First-principles data

Au replacing Ni in CoNiAl2 (#123) (25% Au doping) was studied in TPSS, where its density of electronic states g(E) within roughly 0.4 eV on either side of the Fermi level equals 0.403 states/eV per atom, its spin polarisation of the electronic states near the Fermi level equals 6.62 %, its net spin magnetisation per cell equals 2.954 Bohr magnetons and its maximum spin magnetic moment on a single atom equals 0.717 Bohr magnetons. InGaSe2 (P-3m1) was studied in PET-OMat-S+D3(BJ) (machine-learned potential), where its bulk modulus B equals 30 GPa. Within DFT-r2SCAN, Au substituting for Ru (next to 3 Cu, 3 Mo and 6 Ru) in MoRu3Cu2 (P-6m2) (8.33% Au) is found to have a density of electronic states g(E) within roughly 0.4 eV on either side of the Fermi level of 0.934 states/eV per atom. A neutral Si monovacancy (next to 2 Ni, 4 Pt and 2 Si) in Pt2Ni2GeSi3 (#6) (32-atom supercell) was studied in DFT-PBEsol, where its density of electronic states g(E) within roughly 0.4 eV on either side of the Fermi level equals 0.277 states/eV per atom. a (0 1 0)-oriented B3N2P surface (#8) (5.3 Å thick film) was studied in DFT-PBE, where its work function Φ equals 5.55 eV. Within DFT-PBE, a (1 1 0)-oriented orthorhombic CrVO4 surface (#63) (13.8 Å thick film) is found to have a total magnetic moment per atom of 0.50 μB/atom. A (0001)-oriented slab of Zn (t ≈ 7 Å, outermost Zn atoms replaced with Ag) was studied in PBEsol+SOC, where its work function Φ equals 4.89 eV. Within MACE-MPA-0 (machine-learned potential), CdZn3O4 (#38) is found to have a bulk modulus B of 104 GPa.